crystal, space group, case, functional, static k value
RbK2NaBr4, P2/m, "+3% biaxial strain in the (001) plane, other dimensions held", DFT-r2SCAN, 10.2